formula  system  functional  remark  result
amorphous In-Ga-Zn oxide (In:Ga:Zn = 2:1:3)  In atom (bonded to 6 O; 3.00 Å from the defect) at an O vacancy holding two H (charge +2; as one H on metal and a hydroxyl; the missing O was bonded to 1 In and 2 Zn; nearest metals Zn at 1.9 Å, In at 2.2 Å, Zn at 2.4 Å, In at 3.1 Å and Zn at 3.6 Å)  HSE06 on r2SCAN geometries  such values missed their lab check, which had only other elements; a learned potential made the glass  quadrupole coupling C_Q of ¹¹⁵In -107 MHz
a-InGaZnO (In:Ga:Zn = 4:1:1)  In atom (with a share of the trapped electrons; neighbours O at 2.15, 2.15, 2.22 and 2.30 Å; nearest metal In at 2.98 Å; 1.91 Å from the defect) at an O vacancy (charge 0; the missing O was bonded to 4 In; nearest metals In at 1.7 Å, In at 1.9 Å, In at 2.4 Å, In at 2.7 Å and In at 3.5 Å)  HSE06 on r2SCAN geometries  such values missed their lab check, which had only other elements; a learned potential made the glass  quadrupole coupling C_Q of ¹¹⁵In 310 MHz; field-gradient asymmetry η 0.51
amorphous InGaZnO₄ with a low mass density of 5.53 g cm⁻³  In atom (bonded to 5 O; to 6 O without the defect; 2.46 Å from the defect) at interstitial H (charge -1; as H on metal; nearest metals Ga at 1.6 Å, In at 2.5 Å, In at 2.5 Å, Zn at 2.6 Å and Ga at 2.6 Å)  HSE06 on r2SCAN geometries  such values missed their lab check, which had only other elements; a learned potential made the glass; usually not the lowest form at this charge  quadrupole coupling C_Q of ¹¹⁵In -244 MHz
a-InGaZnO (In:Ga:Zn = 1:3:6)  In atom (bonded to 6 O; to 5 O without the defect; 3.95 Å from the defect) at an O vacancy holding one H (charge -1; as H on metal; the missing O was bonded to 1 In and 2 Zn; nearest metals Zn at 1.8 Å, In at 2.1 Å, Zn at 2.8 Å, Zn at 2.8 Å and Zn at 3.0 Å)  LAK on r2SCAN geometries  such values missed their lab check, which had only other elements; a learned potential made the glass; it may ionize in a larger cell; metals trap two of the electrons, and in HSE06 such forms are almost never as stable as charge +1  quadrupole coupling C_Q of ¹¹⁵In 258 MHz
a-InZnO (In:Zn = 2:1)  In atom (bonded to 6 O; 3.51 Å from the defect) at interstitial H (charge +1; as a hydroxyl; nearest metals Zn at 2.7 Å, In at 2.7 Å, In at 2.9 Å, Zn at 3.0 Å and In at 3.2 Å)  HSE06 on r2SCAN geometries  such values missed their lab check, which had only other elements; a learned potential made the glass  quadrupole coupling C_Q of ¹¹⁵In 258 MHz
amorphous In-Ga-Zn oxide (In:Ga:Zn = 2:1:2)  In atom (bonded to 6 O; 3.40 Å from the defect) at interstitial H (charge +1; as a hydroxyl; nearest metals Zn at 2.5 Å, Zn at 2.6 Å, In at 2.8 Å, Zn at 2.9 Å and Zn at 3.0 Å)  r2SCAN  such values missed their lab check, which had only other elements; a learned potential made the glass  quadrupole coupling C_Q of ¹¹⁵In -161 MHz; field-gradient asymmetry η 0.76
a-InGaO (In:Ga = 1:1)  In atom (bonded to 6 O; 3.02 Å from the defect) at interstitial H (charge +1; as a hydroxyl; nearest metals Ga at 2.5 Å, Ga at 2.6 Å, In at 2.7 Å, In at 3.0 Å and In at 3.0 Å)  r2SCAN  such values missed their lab check, which had only other elements; a learned potential made the glass  quadrupole coupling C_Q of ¹¹⁵In 333 MHz; field-gradient asymmetry η 0.73
a-InGaZnO (In:Ga:Zn = 10:1:1)  In atom (bonded to 4 O and 1 H; to 5 O without the defect; 2.23 Å from the defect) at an O vacancy holding two H (charge +2; as one H on metal and a hydroxyl; the missing O was bonded to 2 In, 1 Ga and 1 Zn; nearest metals In at 2.1 Å, Zn at 2.2 Å, In at 2.2 Å, Ga at 2.4 Å and Ga at 3.7 Å)  HSE06 on r2SCAN geometries  such values missed their lab check, which had only other elements; a learned potential made the glass  quadrupole coupling C_Q of ¹¹⁵In 283 MHz